{"formula": "α-cristobalite SiO₂(101) slab terminated by 4.9 single Si–OH groups per nm² of surface", "case": "etch step (*O)2SiF2 + H2(g) → (*O)SiHF2 + *OH (H2 breaking the Si-O back bond; once the site has reacted with 1 HF), lateral cell size: 1.63 nm²", "xc": "RPBE//r2SCAN+rVV10", "remark": "r2SCAN+rVV10 missed its lab check on barriers", "energy barrier from the adsorbed reactants to the transition state [eV]": 2.47, "TS energy relative to isolated reactants [eV]": 2.48, "reverse barrier height [eV]": 1.47}
{"formula": "a-Si₃N₄ surface bearing 4.3 NH₂ groups and 4.3 NH groups per nm²", "case": "reaction N-H* + Hf(OtBu)4 → N-Hf(OtBu)3* + tBuOH (Hf(OtBu)4 = tetrakis(tert-butoxo)hafnium) at a full inhibitor layer of acetylacetone (enol) (bound by Hacac + NH2* → C5H7O2* + NH3; 3.4 per nm²), 1.16 nm² periodic slab model", "xc": "optB88-vdW//r2SCAN+rVV10", "remark": "not checked against measurements; crowded by its periodic images; from a constrained structure, not a true saddle; its edge-sharing tetrahedra may be unusually reactive; one patch of a glass that a learned potential made; other bonds change too; the slab has a lower form", "Ea from the adsorbed state [eV]": 8.16}
{"formula": "otherwise bare Si(001)-(2×1) with one Ge atom immediately beneath the site", "case": "reaction H* + H* → H2(g) (recombinative desorption) at neighbouring atoms of two dimers in one row (Si-H and Si-H), 2.36 nm² simulation cell", "xc": "r2SCAN+rVV10", "remark": "this method missed its lab check on barriers; a bare dimer is flat rather than buckled in some state", "E_act [eV]": 2.25, "Ea,rev (from adsorbed products) [eV]": 0.11}
{"formula": "hydrogen-covered silicon (111) surface", "case": "reaction GaCl3(g) + H* → GaCl2* + HCl(g) (exchange with a surface group; the two bonds swap partners) at a surface Si atom, 1.15 nm² simulation cell", "xc": "RPBE//r2SCAN+rVV10", "remark": "not checked against measurements", "activation barrier from the adsorbed state [eV]": 1.48, "ETS relative to separated reactants [eV]": 1.59, "Ea,rev (from adsorbed products) [eV]": 0.95, "overall reaction barrier, maximum energy rise from any state to a subsequent state, including product desorption [eV]": 1.59}
{"formula": "Ru(0001) with 4.0×10¹⁴ cm⁻² F adsorbed on the terrace", "case": "etch step *RuO + *F → RuOF(g) (the Ru is an adatom, and takes F from the terrace), in-plane supercell area: 1.01 nm2", "xc": "rev-vdW-DF2//r2SCAN+rVV10", "remark": "not checked against measurements; a higher saddle may lie on the way; a structure isn't fully relaxed; its electronic state is in doubt", "E_act [eV]": 0.58, "reverse activation barrier relative to the adsorbed products [eV]": 0.58}
{"formula": "pristine TiN(100) surface", "case": "reaction HfCl3* → HfCl2* + Cl* (further dissociation; following HfCl4 → HfCl3* + Cl*; the grafted Hf is bonded to one N of the surface), 1.16 nm² simulation cell", "xc": "rev-vdW-DF2//r2SCAN+rVV10", "remark": "not checked against measurements; a lower path may exist; its electronic state is in doubt", "E_act [eV]": 1.10}
{"formula": "H-covered (0001) surface of the 4H polytype of SiC, with bilayer steps", "case": "reaction H* + H* → H2(g) (recombinative desorption) at an atom of a step's edge and a top atom bonded to it (C-H and Si-H), 2.62 nm² simulation cell", "xc": "r2SCAN+rVV10", "remark": "this method missed its lab check on barriers", "E_act [eV]": 3.43, "Ea,rev (from adsorbed products) [eV]": 0.51}
{"formula": "clean (110) surface of Mo", "case": "reaction TiCl3* → TiCl2* + Cl* (further dissociation; following TiCl4 → TiCl3* + Cl*; the grafted Ti is bonded to three Mo of the surface), 1.12 nm² simulation cell", "xc": "rev-vdW-DF2//r2SCAN+rVV10", "remark": "not checked against measurements", "E_act [eV]": 0.03, "activation energy of the reverse reaction [eV]": 0.07}
{"formula": "m-HfO₂(-111) surface with mixed hydroxylation, 2.3 bridging and 2.3 terminal OH per nm²", "case": "reaction O-H* + HfBr4 → O-HfBr3* + HBr (first ligand exchange), 1.31 nm² simulation cell", "xc": "RPBE//r2SCAN+rVV10", "remark": "r2SCAN+rVV10 missed its lab check on barriers; a lower path may exist; other bonds change too", "activation barrier from the adsorbed state [eV]": 0.50, "ETS relative to separated reactants [eV]": 0.33, "reverse barrier from an intermediate [eV]": 0.91, "overall reaction barrier, maximum energy rise from any state to a subsequent state, including product desorption [eV]": 0.77}
{"formula": "GaAs(100)-(2×2), ending in As dimers with one H each", "case": "etch step *AsH + HCl(g) → Cl (on 2 Ga) + *AsH-H (HCl splitting its H-Cl bond), in-plane supercell area: 1.28 nm2", "xc": "HSE06-D3(BJ)//r2SCAN+rVV10", "remark": "not checked against measurements", "intrinsic activation energy (relative to the adsorbed reactant) [eV]": 1.01, "transition state energy with respect to the separated reactants [eV]": 0.63, "activation energy of the reverse reaction [eV]": 1.20, "max_(i<j) (Ej − Ei) along the reaction path [eV]": 1.01}
{"formula": "unrelaxed (coherent) Si₀.₇₅Ge₀.₂₅(001)-(2×1) layer with the in-plane lattice of Si, −1.0% strain, Cl-terminated surface", "case": "reaction SiH4(g) + Cl* → H* + SiH3Cl(g) (exchange with a surface group; the two bonds swap partners) at a surface Si atom, 2.36 nm² simulation cell", "xc": "HSE06-D3(BJ)//r2SCAN+rVV10", "remark": "not checked against measurements; one random arrangement of the alloy", "activation barrier from the adsorbed state [eV]": 1.50, "ETS relative to separated reactants [eV]": 1.33, "Ea,rev (from adsorbed products) [eV]": 1.35}
{"formula": "amorphous Al₂O₃ surface bearing 7.2 OH groups per nm²", "case": "reaction O-H* + Ru(C6H6)(chd) → O-Ru(C6H6)(chd·H)* (Ru(C6H6)(chd) = (benzene)(1,3-cyclohexadiene)ruthenium), 1.11 nm² periodic slab model", "xc": "optB88-vdW//r2SCAN+rVV10", "remark": "r2SCAN+rVV10 missed its lab check on barriers; a lower path may exist; includes a surface proton's move; one patch of a glass that a learned potential made; other bonds change too; the slab has a lower form", "Ea from the adsorbed state [eV]": 0.83}
{"formula": "NH₂- and H-covered GaN(10-10), each outermost Ga bearing one NH₂ and each outermost N one H", "case": "reaction N-GaMe2* + H → N-GaMe* + CH4 (ligand's removal by a hydrogen atom; following N-H* + GaMe3 → N-GaMe2* + CH4; the grafted Ga is bonded to one N and one NH2 of the surface), 0.99 nm² simulation cell", "xc": "r2SCAN+rVV10", "remark": "not checked against measurements; a higher saddle may lie on the way; a lower path may exist; the saddle covers only part of the step; the saddle may be that of another motion", "activation barrier from the adsorbed state [eV]": 0.70, "ETS relative to separated reactants [eV]": 0.79, "Ea,rev (from adsorbed products) [eV]": 2.28, "overall reaction barrier, maximum energy rise from any state to a subsequent state, including product desorption [eV]": 0.79}
{"formula": "hydroxylated monoclinic ZrO₂(-111) facet bearing 4.5 bridging OH groups per square nanometer", "case": "reaction HfCp2Cl2 → Hf(C5H5)2Cl* + Cl* (HfCp2Cl2 = dichlorobis(cyclopentadienyl)hafnium), 1.33 nm² periodic slab model", "xc": "HSE06-D3(BJ)//r2SCAN+rVV10", "remark": "r2SCAN+rVV10 missed its lab check on barriers; includes a rearrangement of the surface", "Ea from the adsorbed state [eV]": 0.18}
{"formula": "bare cobalt(0001)", "case": "reaction MoCl5 → MoCl4* + Cl* at a full inhibitor layer of 3-hexyne (bound by hexyne → C6H9* + ½ H2; 3.4 per nm²), 1.47 nm² periodic slab model", "xc": "r2SCAN+rVV10", "remark": "not checked against measurements; from a constrained structure, not a true saddle; the adsorbed precursor is ionized, so this holds only at about one per cell", "Ea from the adsorbed state [eV]": 0.32}
{"formula": "Ge(111) with a single chlorine atom chemisorbed on each first-layer germanium atom", "case": "etch step (*Ge)3GeCl + MeOH(g) → (*Ge)3Ge(OCH3) + HCl(g) (MeOH replacing Cl), lateral cell size: 1.25 nm²", "xc": "HSE06-D3(BJ)//r2SCAN+rVV10", "remark": "r2SCAN+rVV10 missed its lab check on barriers", "energy barrier from the adsorbed reactants to the transition state [eV]": 1.23, "TS energy relative to isolated reactants [eV]": 1.04, "Ea,rev (from adsorbed products) [eV]": 0.71, "effective barrier (largest energy rise from an earlier to a later state along the pathway, including desorption) [eV]": 1.23}